At the r²SCAN level, Lu2S3 (R-3c) shows a cell length a of 6.726 Å, a c lattice constant of 18.22 Å, a calculated density of 6.227 g/cm3 and an average nearest-neighbour interatomic distance of 2.651 Å. In experiments on it, a = 6.722, c = 18.16 Å (ε, Al2O3 structure) and the density is 6.26 g/cm³ (rhombohedral, 298 K). At the GFN1-xTB (tight binding) level, rhombohedral Si$_{4}$Ge$_{5}$C (R3m, No. 160) shows a softest optical mode frequency at q = 0 (negative if unstable) of 44.36 cm⁻¹. According to PBEsol, monoclinic NiCo$_{2}$Ru$_{2}$Si$_{10}$ (Cm, No. 8) (+1% (001) biaxial strain) has a near-Fermi-level density of states (DOS, window half-width ≈ 0.4 eV) of 0.373 states/eV per atom, a ΔE vs. the undeformed cell of 1.688 meV atom⁻¹ and a half-trace of the in-plane stress tensor (compression negative) of 1.637 GPa. At the PBE level, monoclinic TaHfO$_{4}$ (P2$_{1}$/c, No. 14) shows an average volume per atom of 12.4 Å³ per atom. At the PBEsol level, tetragonal Ba$_{2}$S$_{3}$ (I4$_{1}$md, No. 109) (+3% [001] uniaxial strain) shows a mean transverse strain ε$_{trans}$ of -1.177 %. At the LDA level, trigonal Pt$_{2}$HfSe$_{6}$ (P$\bar{3}$m1, No. 164) shows a calculated energy band gap of 0.00 eV. At the PBE level, ordered ZnS0.25Se0.25Te0.5 (P2/m) (remark: doubtful) shows a near-Fermi-level density of states (DOS, window half-width ≈ 0.2 eV) of 0.267 states/eV per atom. According to PBE, tetragonal TaAs (I4$_{1}$md, No. 109) (-2.25% (001) biaxial strain) has a calculated energy band gap of 0.00 eV. At the PET-OMAD-S (machine-learned potential) level, tetragonal Al$_{2}$YInN$_{4}$ (P$\bar{4}$2m, No. 111) (+1.5% (110) biaxial strain) shows a ΔE vs. the undeformed cell of 5.214 meV atom⁻¹ and a half-trace of the in-plane stress tensor (compression negative) of 4.168 GPa. At the PBE level, an atomically thin sheet of ordered Sn$_{0.5}$Ge$_{0.5}$Se (remark: doubtful: the k-points may have missed a band edge, or a crossing of bands) shows an ionization energy of 4.77 eV. According to HSE06@PBE, GaAlSb2 (Pm) has a calculated direct band gap of 1.092 eV. At the r2SCAN+D3(BJ) level, ZrPtS2Se2 (Pm) shows an average volume per atom of 21.9 Å³ per atom. According to PBEsol, BaSr2Nb3O9 (P4/mmm) (-0.75% biaxial strain in the (001) plane) (remark: doubtful) has a near-Fermi-level density of states (DOS, window half-width ≈ 0.4 eV) of 0.232 states/eV per atom and a ΔE vs. the undeformed cell of 1.964 meV atom⁻¹. According to SevenNet-l3i5 (machine-learned potential), tetragonal GeSb$_{2}$S$_{4}$ (I$\bar{4}$m2, No. 119) has an average volume per atom of 23.8 Å³ per atom. According to PBEsol, rhombohedral PtLi$_{8}$O$_{6}$ (R$\bar{3}$, No. 148) (at 2.5 GPa) has an effective mass of electrons of 3.17 m₀. According to HSE06, HfZr2VN4 (Pmm2) has a maximum local spin moment of 2.196 μB.